{"formula": "monoclinic HfO2", "sg": "P21/c", "case": "interstitial Rh, charge 0, spin 1/2, about C1 symmetry, nucleus: Hf with 7 O at 2.04 to 2.24 Å, 4.05 Å from the atom with the most spin", "xc": "r2SCAN on HSE06 geometries", "remark": "this charge is never the stable one", "local spin population from Voronoi analysis [electrons]": 0.007}